Computed values

compound & symmetry & expt. & theory & remark & result \\
\hline
L12 RhMn$_3$ & Pm$\bar{3}$m & - & r²SCAN & - & maximum phonon frequency 285 cm⁻¹; average phonon wavenumber 179 cm⁻¹; Debye temperature from the first moment of the phonon density of states 344 K; largest phonon band gap 0 cm⁻¹; phonon zero-point energy E$_{ZP}$ 33.3 meV/atom; heat capacity per unit mass at constant volume and 298 K 0.349 J/g·K \\
Ba2BiInSe5 & Cmc21 & - & r²SCAN+rVV10 & - & maximum phonon frequency 238 cm⁻¹; highest zone-center longitudinal optical phonon frequency 238 cm⁻¹; average phonon wavenumber 110 cm⁻¹; Debye temperature from the first moment of the phonon density of states 211 K; largest phonon band gap 12 cm⁻¹; phonon zero-point energy E$_{ZP}$ 20.4 meV/atom \\
rhombohedral RhScCa$_3$O$_6$ & R$\bar{3}$c & - & r²SCAN & - & maximum phonon frequency 681 cm⁻¹; highest zone-center longitudinal optical phonon frequency 681 cm⁻¹; average phonon wavenumber 330 cm⁻¹; Debye temperature from the first moment of the phonon density of states 633 K; largest phonon band gap 6 cm⁻¹; phonon zero-point energy E$_{ZP}$ 61.4 meV/atom \\
Hf3GeN2 & P63/mmc & - & r²SCAN & - & maximum phonon frequency 538 cm⁻¹; average phonon wavenumber 260 cm⁻¹; Debye temperature from the first moment of the phonon density of states 500 K; largest phonon band gap 223 cm⁻¹; phonon zero-point energy E$_{ZP}$ 48.4 meV/atom; heat capacity per unit mass at constant volume and 298 K 0.199 J/g·K \\
Cu3Au-type InPt$_3$ & - & Debye temperature = 272 K (Cu3Au type, calorimetric, extrapolated to 0 K) & r²SCAN & - & maximum phonon frequency 187 cm⁻¹; average phonon wavenumber 113 cm⁻¹; Debye temperature from the first moment of the phonon density of states 218 K; largest phonon band gap 0 cm⁻¹; phonon zero-point energy E$_{ZP}$ 21.1 meV/atom; heat capacity per unit mass at constant volume and 298 K 0.139 J/g·K \\
monoclinic Cs$_3$VO$_8$C & Cm & - & r²SCAN & - & maximum phonon frequency 1607 cm⁻¹; highest zone-center longitudinal optical phonon frequency 1607 cm⁻¹; average phonon wavenumber 392 cm⁻¹; Debye temperature from the first moment of the phonon density of states 751 K; largest phonon band gap 287 cm⁻¹; phonon zero-point energy E$_{ZP}$ 72.8 meV/atom \\
rhombohedral Ni$_{12}$BaB$_6$ & R$\bar{3}$m & - & r²SCAN & - & maximum phonon frequency 613 cm⁻¹; average phonon wavenumber 299 cm⁻¹; Debye temperature from the first moment of the phonon density of states 574 K; largest phonon band gap 137 cm⁻¹; phonon zero-point energy E$_{ZP}$ 55.7 meV/atom; heat capacity per unit mass at constant volume and 298 K 0.430 J/g·K \\
trigonal ordered MgTe$_{0.8}$Se$_{0.2}$ & P3m1 & - & r²SCAN+rVV10 & - & maximum phonon frequency 319 cm⁻¹; highest zone-center longitudinal optical phonon frequency 319 cm⁻¹; average phonon wavenumber 165 cm⁻¹; Debye temperature from the first moment of the phonon density of states 316 K; largest phonon band gap 66 cm⁻¹; phonon zero-point energy E$_{ZP}$ 30.7 meV/atom \\
6H-ZnRbF$_3$ & - & - & r²SCAN & - & maximum phonon frequency 510 cm⁻¹; average phonon wavenumber 208 cm⁻¹; Debye temperature from the first moment of the phonon density of states 398 K; largest phonon band gap 0 cm⁻¹; phonon zero-point energy E$_{ZP}$ 38.6 meV/atom; heat capacity per unit mass at constant volume and 298 K 0.543 J/g·K \\
Sr4GaTaO8 & Cmmm & - & r²SCAN & - & maximum phonon frequency 852 cm⁻¹; average phonon wavenumber 293 cm⁻¹; Debye temperature from the first moment of the phonon density of states 562 K; largest phonon band gap 38 cm⁻¹; phonon zero-point energy E$_{ZP}$ 54.5 meV/atom; heat capacity per unit mass at constant volume and 298 K 0.395 J/g·K \\
rhombohedral HfMgO$_3$ & R$\bar{3}$ & - & r²SCAN & - & maximum phonon frequency 718 cm⁻¹; highest zone-center longitudinal optical phonon frequency 718 cm⁻¹; average phonon wavenumber 364 cm⁻¹; Debye temperature from the first moment of the phonon density of states 699 K; largest phonon band gap 0 cm⁻¹; phonon zero-point energy E$_{ZP}$ 67.8 meV/atom \\
cubic Mo$_4$GaTe$_4$Se$_4$ & F$\bar{4}$3m & - & r²SCAN & has imaginary modes; may be too low, without LO-TO splitting & maximum phonon frequency 328 cm⁻¹ \\